OH-functionalized Si(111) surface with one group bonded to each top-layer Si, band of the bend of OH bonded to Si (mixed with the motion of the slab's own bonds; 9 modes per cell), 1.2 nm² per periodic cell by DFT-PBEsol (remark: not checked against measurements; an idealized termination) -> surface-normal component of the infrared intensity per cell 270 km/mol
amorphous SiO2 with 4.1 OH per nm², band of the bend of OH bonded to Si (the 3rd highest in wavenumber of 4 such; one mode per cell) at the reacting site after the step O-H* + O-MoCl4* → (O)2MoCl3* + HCl (earlier: MoCl5 binds at O-H and loses Cl as HCl), 1.5 nm² cell by r²SCAN+rVV10 (remark: not checked against measurements; one small patch, and a learned potential made the glass; the product may have lower forms) -> surface-normal component of the infrared intensity per cell 15 km/mol